First-principles data

With r2SCAN+rVV10, we obtain for single Cu atom on suspended single-layer 1H-MoTe2 with one V_Te in the top face (remark: not checked against measurements; the highest hop lies on one face, not in the crossing) a barrier to pass through the sheet from where it lands (from above) of 2.11 eV and a barrier to pass through the sheet from where it lands (from below) of 0.48 eV.
Calculations on aluminum substituting for titanium (Al_Ti) in rutile TiO2 (space group P42/mnm) with DD-RSH-CAM (remark: this charge state isn't settled) yield a distance from the Al atom to its nearest neighbour, O (charge +1) of 1.81 Å, a displacement of the Al atom from the lattice site (charge +1) of 0.25 Å, a distance from the Al atom to its nearest neighbour, O (charge 0) of 1.86 Å, a displacement of the Al atom from the lattice site (charge 0) of 0.08 Å, a distance from the Al atom to its nearest neighbour, O (charge -1) of 1.92 Å and a displacement of the Al atom from the lattice site (charge -1) of 0.00 Å.
Calculations on the asymmetric 83° grain boundary (0 1 -3)/(-5 6 7) in D022 Al3Ti with RPBE (remark: not checked against measurements) yield a grain boundary energy of 1.21 J/m².
With harmonic transition-state theory on RPBE//rev-vdW-DF2, we obtain for CH2NC* → CHNC* + H* on the Sc/Si-terminated ScSi(010) surface (lattice constants c < a < b) (remark: the program warned about an electronic state) a log10 of the backward rate constant in s⁻¹ (300 °C, per site at unit coverages) of 5.1.
With a mean-field microkinetic model on rev-vdW-DF2 (worse than guessing on published processes), we obtain for WSi2 thermal ALD with alternating WCl6 and Si3H8 pulses, WCl6 first, on Si-terminated tetragonal WSi2(112) (doses: 10 Pa for 2 s then 100 Pa for 10 s, with 5 s purges) (remark: this model missed its lab check; some by-products' volatility is assumed; whether it grows is reversed if a metal atom can join or leave the film with one halogen; saturation is unsure, as dense layers rebuild the surface; by-products leave only because the model's crowding weakens their binding; self-limited growth; the amount may depend on the film's assumed reach) a net Si growth per cycle (300 °C) of 1.1 atoms/nm², a net W growth per cycle (300 °C) of 0.52 atoms/nm², a net Si growth per cycle (400 °C) of 5.4 atoms/nm² and a net W growth per cycle (400 °C) of 2.7 atoms/nm².
Calculations on the reaction N-SiH3* + NH3 + NH3 → N-SiH2(NH2)* + H2 + NH3 (co-reactant's ligand exchange; following N-H* + SiH3(NiPr2) → N-SiH3* + HNiPr2; the grafted Si is bonded to one NH of the surface) on β-Si3N4(0001) substrate with reactive-site densities of 6.0 NH2/nm² and 6.0 NH/nm² (1.50 nm² cell) with r2SCAN+rVV10 yield a zero-point correction to the activation barrier (from the adsorbed state) of -0.01 eV, a zero-point correction to the transition-state energy (relative to the separated reactants) of 0.13 eV, a zero-point correction to the co-adsorption energy of both molecules before reaction of 0.13 eV and a zero-point correction to the reaction energy (from the separated reactants to the separated products) of -0.15 eV.
Calculations on gaseous ZnFBr (name: bromofluorozinc) with ωB97M-V without VV10//ωB97X-D3(BJ) (remark: not checked against measurements) yield a mean static electronic polarizability of 6.44 Å³.
Calculations on the gas-phase reaction Si(CH3)3(NHSi(CH3)3) + C6H5OH → Si(CH3)3(OC6H5) + Si(CH3)3(NH2) (second reactant: a molecular model of a phenolic hydroxyl; surface modeled: an oxidised carbon mask, or a resist) with transition-state theory with Eckart tunneling on ωB97M-V//ωB97X-D3(BJ) (remark: not checked against measurements; part of the path wasn't followed, so the barrier may be higher) yield a log10 of the rate constant in cm³ molecule⁻¹ s⁻¹ (100 °C, high-pressure limit) of -27.7, a log10 of the rate constant in cm³ molecule⁻¹ s⁻¹ (200 °C, high-pressure limit) of -25.4, a log10 of the rate constant in cm³ molecule⁻¹ s⁻¹ (300 °C, high-pressure limit) of -23.9 and a log10 of the rate constant in cm³ molecule⁻¹ s⁻¹ (400 °C, high-pressure limit) of -22.8.
With HSE06, we obtain for Zn on Si's site next to Zn on Si's site in diamond cubic Si (space group Fd-3m) (charge +1, spin 1/2, about C2h symmetry, nucleus: Si with 3 Si at 2.33 to 2.36 Å and 1 Zn at 2.41 Å, 4.05 Å from the atom with the most spin, mean of 4 alike) (remark: probably depends on the cell's size; sensitive to the k-mesh; rough, as it's sensitive to the k-mesh; the isotropic part lacks core polarization) a principal ²⁹Si hyperfine value (smallest in size) of -1.15 MHz, a principal ²⁹Si hyperfine value (middle in size) of -1.46 MHz and a principal ²⁹Si hyperfine value (largest in size) of -17.2 MHz.
Calculations on the second transition state in the aqueous oxidation of the Ge-Si bond of Ge(SiH3)(OH)2-SiH3 (a cluster model of SiGe) by H2O2 (3 further explicit waters, etchant at 1 mol/L, multistep oxidation; at this point: Ge-Si breaks) with B3LYP-D4/C-PCM yield a Ge-Si distance (bond to the leaving group) of 2.593 Å and a magnitude of the imaginary frequency of 81 cm-1.
Calculations on the dissociative attachment process e + SiHI2 → I⁻ + SiHI in the gas phase with PBE0-D3(BJ)//ωB97X-D3(BJ) (remark: not checked against measurements) yield a thermochemical threshold energy at 0 K of -0.83 eV.
With HSE06+rVV10 on r2SCAN+rVV10 geometries, we obtain for single Ag atom on suspended single-layer GaSe with one V_Se in the top face (where it lands from above, in a periodic sheet of 63 atoms) a highest filled level relative to the vacuum (on the atom's side) of -4.57 eV and a lowest empty level relative to the vacuum (on the atom's side) of -3.74 eV.
Calculations on HBr adsorbate on non-crystalline Al2O3 with an areal density of 7.2 OH groups per nm² (coverage 0.90 per nm², reacted: split into Br (unbound) and H (on O), 1 Br-H bond opened) with HSE06-D3//r2SCAN+rVV10 (remark: not checked against measurements; one small patch, and a learned potential made the glass; the surface is metastable, as it has a lower form; other products may be lower) yield a reactive adsorption energy from the gas (negative if exothermic) of -1.53 eV.
Calculations on tricarbonyl(2,3-dimethylbutadiene)ruthenium adsorbed on a full inhibitor layer of acetylacetone (enol) (bound by Hacac → C5H7O2* + ½ H2; 2.7 per nm²) on clean Cu(111) (1.48 nm² cell) with transition-state theory on r2SCAN+rVV10 (remark: not checked against measurements; the inhibitors move aside, over an unknown barrier; with estimated vibrations) yield a log10 of the rate constant of molecular desorption in s⁻¹ (150 °C) of 12.5.
With r2SCAN-D4//ωB97X-D3(BJ), we obtain for the gas-phase DEA channel TiCl2(NH2)2 + e⁻ → TiCl2(NH2)⁻ + NH2 (remark: not checked against measurements) a thermochemical threshold energy at 0 K of 2.44 eV.
Calculations on an O atom (bonded to 3 In and 1 Ga; to 2 In and 1 Ga without the defect; 2.48 Å from the defect) at interstitial H (charge -1; as a hydroxyl; nearest metals Ga at 2.4 Å, In at 2.7 Å, Ga at 2.7 Å, In at 2.9 Å and Ga at 3.2 Å) in melt-quenched amorphous InGaZnO4 (quench rate 3 K/ps) with LAK on r2SCAN geometries (remark: such values missed their lab check; a learned potential made the glass; it may ionize in a larger cell; metals trap two of the electrons, and in HSE06 such forms are almost never as stable as charge +1) yield a quadrupole coupling C_Q of ¹⁷O of -2.90 MHz.
With rev-vdW-DF2, we obtain for the reaction CCHCHCO* → CCHCHC* + O* on Ni(111) (remark: not checked against measurements) a reaction energy (each species adsorbed separately) of -0.28 eV.
With harmonic transition-state theory on r2SCAN+rVV10//rev-vdW-DF2, we obtain for the reaction Cu(hfac)(vtms)* → Cu(vtms)* + hfac* on Al-terminated θ-CuAl2(001) (hfac: hexafluoroacetylacetonate, vtms: vinyltrimethylsilane, SiC5H12) (remark: the same calculation in rev-vdW-DF2 missed its lab check on barriers; the barrier may be too low, as DFT didn't follow the whole path; it probably has a faster way to split) a log10 of the forward rate constant in s⁻¹ (200 °C) of 10.3, a log10 of the forward rate constant in s⁻¹ (300 °C) of 10.7, a log10 of the forward rate constant in s⁻¹ (400 °C) of 11.1 and a log10 of the reaction probability per collision from the gas (300 °C) of 0.0.
Calculations on gaseous BiMe2(NEtMe) with PBE0-D3(BJ) yield a dipole moment of 0.86 D, a HOMO energy of -5.66 eV, a computed HOMO-LUMO gap of 5.25 eV, a zero-point energy of 476.8 kJ/mol, a standard entropy at 298 K of 451 J/(mol K) and a harmonic wavenumber of the strongest infrared band of 2923 cm-1.
Calculations on WF6 adsorbed on Cu2O(100) with 5.6 bridging OH per nm² (a model of copper's native oxide) (1.43 nm² cell, gas at 10 Pa) with transition-state theory on optB88-vdW//r2SCAN+rVV10 (remark: not checked against measurements) yield a log10 of the equilibrium fractional coverage by the intact molecule, ignoring reactions (250 °C) of -7.9.
With RPBE on rescaled r2SCAN geometries, we obtain for a suspended (100)-oriented film, 0.43 nm in thickness, of NiAl (space group Pm-3m) (3 atomic layers, both faces Al-terminated, 300 K, current along [010]) (remark: not checked against measurements) a ballistic conductance per width (Fermi level shifted by -0.2 eV) of 7.06 G₀/nm, a ballistic conductance per width (Fermi level shifted by -0.1 eV) of 7.73 G₀/nm, a ballistic conductance per width (Fermi level shifted by +0.1 eV) of 8.26 G₀/nm and a ballistic conductance per width (Fermi level shifted by +0.2 eV) of 8.70 G₀/nm.
Calculations on an O atom (bonded to 3 In and 1 Zn; 3.58 Å from the defect) at an O vacancy holding one H (charge -1; as H on metal; the missing O was bonded to 2 In and 2 Zn; nearest metals Ga at 1.6 Å, In at 1.6 Å, Zn at 2.1 Å, Ga at 3.2 Å and Zn at 3.4 Å) in amorphous 3:1:1 indium-gallium-zinc oxide with r²SCAN (remark: not checked against measurements; a learned potential made the glass; it may ionize in a larger cell; metals trap two of the electrons, and in HSE06 such forms are almost never as stable as charge +1; without the cell's charged background, about 0.2 eV higher per unit of positive charge; with the core hole its sign may differ) yield an initial-state O 1s binding-energy shift (relative to its element's mean in the defect-free film) of -0.03 eV and an initial-state O 1s binding-energy shift (relative to the same atom without the defect) of 0.07 eV.
Calculations on wurtzite AlN with Mg on 12.5% of the cation sites and W on 4.17% of the cation sites (stress-free, one quasi-random Al40Mg6W2N48 cell) with LDA (remark: not checked against measurements) yield a lattice constant a of 3.142 Å and a lattice constant c of 4.957 Å.
Calculations on Al-terminated D023 Al3Zr(101) with a flat, clean surface (cut with its top layer 0.49 Å above the next (Al) layer, termination variant 2, primitive surface cell) with r²SCAN yield a relaxation of the top interlayer spacing (negative if it contracts) of -5.5 %.
Calculations on the W/W via interface, bcc (110) on both sides, with 7 N atoms/nm² at the interface (listed from the bottom up, close-packed rows parallel) with r²SCAN (remark: an idealized interface) yield a mean Bader charge of the interlayer's N atoms of -1.62 e and a shortest N-W distance of 2.06 Å.
With scalar-relativistic PBE0, we obtain for the Br + Te system (two neutral atoms in free space) (lowest electronic state found, relative to the separate atoms) (remark: not checked against measurements) an interaction energy (0.7 Å apart) of 908.9 eV, an interaction energy (0.8 Å apart) of 553.0 eV, an interaction energy (0.9 Å apart) of 342.2 eV, an interaction energy (1 Å apart) of 219.4 eV, an interaction energy (1.1 Å apart) of 145.0 eV and an interaction energy (1.2 Å apart) of 97.53 eV.
Calculations on the reaction O-SiH2(NEt2)* + N2O → O-SiH(NEt2)(OH)* + N2 (oxidant's insertion; following O-H* + SiH2(NEt2)2 → O-SiH2(NEt2)* + HNEt2; the grafted Si is bonded to one O of the surface) on OH-terminated α-cristobalite SiO2(101), 4.9 single SiOH/nm² (1.63 nm² cell) with RPBE//r2SCAN+rVV10 (remark: not checked against measurements) yield an adsorption energy before reaction (negative if bound) of 0.18 eV, a reaction energy (from the separated reactants to the separated products) of -3.60 eV, a reaction energy (from the separated reactants to the separated products, at the best site found) of -3.67 eV, a reaction energy (from the separated reactants to the adsorbed products, before desorption) of -3.56 eV and a desorption energy of the gaseous product of -0.03 eV.
Calculations on gaseous GaCl2(OSiMe3)⁺ (doublet, cation of: dichloro(trimethylsiloxo)gallium) with ωB97X-D3(BJ) yield a shortest Ga-Cl distance (center to ligand) of 2.074 Å, a longest Ga-Cl distance (center to ligand) of 2.102 Å, a Ga-O distance of 1.804 Å, a Cl-Ga-Cl angle of 130 degrees, a smallest Cl-Ga-O angle of 111 degrees and a largest Cl-Ga-O angle of 118 degrees.
Calculations on an O atom (neighbours Ga at 1.78 Å (which has 4 O), Ga at 1.89 Å (4 O), Ga at 1.91 Å (4 O); 2.06 Å from the defect) at an O vacancy (charge +1; the missing O was bonded to 3 Ga; nearest metals Ga at 1.7 Å, Ga at 1.7 Å, Ga at 2.5 Å, Ga at 3.1 Å and Ga at 3.1 Å) in Ga2O3 in the amorphous phase with LAK on r2SCAN geometries (remark: a learned potential made the glass; this form is never the stable one in HSE06) yield a net s spin on the atom (in its PAW sphere) of 0.007 electrons and a net p spin on the atom (in its PAW sphere) of 0.052 electrons.
Calculations on gaseous CHFCl (name: chlorofluoromethyl radical) with r2SCAN-D4//ωB97X-D3(BJ) yield an adiabatic ionization energy of 8.52 eV.
With vdW-DF2, we obtain for MeSH adsorbed on bare NiSi(010), in the setting Pnma, whose b is the shortest axis (coverage 0.89 per nm², intact) (remark: not checked against measurements; the thin slab distorts; the surface is metastable, as it has a lower form; at best metastable, as a reacted form is lower in r2SCAN+rVV10) an adsorption energy (negative if bound) of -0.52 eV.
Calculations on a 5-layer stack of WS2 in AbA CaC BcB CbC BaB stacking (sites lettered from the bottom, anions in capitals) with HSE06 on r2SCAN+rVV10 geometries (remark: not checked against measurements) yield a mean electrostatic potential at layer 2's atoms minus layer 1's (from the bottom) of 54.8 mV, a mean electrostatic potential at layer 3's atoms minus layer 2's (from the bottom) of 49.3 mV, a mean electrostatic potential at layer 4's atoms minus layer 3's (from the bottom) of -0.2 mV and a mean electrostatic potential at layer 5's atoms minus layer 4's (from the bottom) of -54.2 mV.